With HSE12s, we obtain for Hf2Zr4B3C [C2] a volume of 16.5 Å³/atom.
Calculations on WVSe$_2$Te$_2$ [P3m1] with rVV10 (remark: without LO-TO splitting) yield a highest zone-center phonon of 311 cm-1.
With r2SCAN+D3(BJ), we obtain for Hf$_3$S$_2$Se$_3$Te [Cm] a volume of 25.3 Å³/atom.
With r²SCAN, we obtain for In$_2$Ga$_4$N$_4$SbAs [C2] a density of 5.594 g/cm³, a mean distance to the nearest neighbour of 2.072 Å, a lattice constant a of 4.504 Å, a lattice constant b of 22.31 Å, a lattice constant c of 4.504 Å and a β of the conventional cell of 92.90 °.
Calculations on Mg$_2$ZnCdHf$_2$O$_8$ [Imm2] with SevenNet-l3i5 (machine-learned potential) yield a lowest optical phonon at the zone centre (negative if imaginary) of 77.07 cm⁻¹.
Calculations on Cs$_3$NaMoWO$_8$ [P3m1] with r²SCAN yield a formation energy of -2.32 eV/atom.
Calculations on Mo$_2$Ag$_2$Cu [I4mm] (at 12 GPa) with GGA-PBEsol yield a density of states within about 0.2 eV of the Fermi level of 0.645 states/eV per atom.
Calculations on MgCdZn$_2$Te$_4$ [R3m] with LDA yield a hole mass (harmonic mean over directions) of 0.223 m_e.
Calculations on Ba$_2$LuFeO$_6$ [Fm$\bar{3}$m] with AM05 (remark: not the ground state; without LO-TO splitting) yield a highest zone-center phonon of 704 cm-1.
Calculations on TiSnPtSe6 [P312] (at 3 GPa) with rVV10 yield a volume of 22.9 Å³/atom.
Calculations on CoPdAu$_2$In [P3m1] with GGA-PBEsol (remark: not the ground state) yield a volume of 17.6 Å³/atom.
Calculations on Na$_2$AsF$_5$ [I4mm] with PET-MAD-S 1.6 (machine-learned potential) (remark: without LO-TO splitting) yield a highest zone-center phonon of 662 cm-1.
With GGA-PBEsol, we obtain for barium zincate (BaZnO$_2$) [P3$_1$21] (-1.2% uniaxial strain along [0001]) an energy relative to the unstrained cell of 0.638 meV/atom and a uniaxial stress, positive in tension of -1.038 GPa.
Calculations on AlBN$_2$ [P3m1] (at 6 GPa) with PBEsol0 yield a calculated band gap of 6.18 eV.
Calculations on Cu$_3$TaS$_3$Te [R3m] with PET-MAD-S 1.6 (machine-learned potential) yield a shear modulus (Hill average) of 24.51 GPa, a Young's modulus (Hill average) of 61.08 GPa, an elastic constant C11 of 67.03 GPa, an elastic constant C12 of 20.39 GPa, an elastic constant C13 of 29.51 GPa and an elastic constant C33 of 69.05 GPa.
Calculations on Ti$_2$Sn [P6$_3$/mmc] with r²SCAN yield a density of states within about 0.2 eV of the Fermi level of 0.472 states/eV per atom.
Calculations on InBiS [C2/m] with rVV10 yield a volume of 30.6 Å³/atom.
Calculations on Cu4Ni2Sn3Sb3 [R32] with TM (remark: doubtful: the cell isn't fully relaxed) yield a volume of 17.7 Å³/atom.
With LDA, we obtain for InAl$_5$P$_4$As$_2$ [P3m1] a volume of 21.5 Å³/atom.
With HSE, we obtain for In$_3$GaP$_2$As$_2$ [Amm2] (remark: without LO-TO splitting) a highest zone-center phonon of 332 cm-1.
Calculations on SrNi2Si [R-3m] with GGA-PBEsol (remark: without LO-TO splitting) yield a highest zone-center phonon of 375 cm-1.
With PET-MAD-S 1.6 (machine-learned potential), we obtain for SrCaNCl [P6$_3$mc] an elastic constant C44 of 30.92 GPa, a Poisson's ratio (Hill average) of 0.229, a longitudinal speed of sound in a polycrystal of 5.452 km/s, a transverse speed of sound in a polycrystal of 3.233 km/s and an elastic Debye temperature of 385.8 K.
Calculations on Mg$_2$PbSnSe$_4$ [P2/m] with PET-MAD-S 1.6 (machine-learned potential) yield a bulk modulus of 55 GPa.
With PET-OMat-S (machine-learned potential), we obtain for CoPdAs [F$\bar{4}$3m] a bulk modulus of 136 GPa.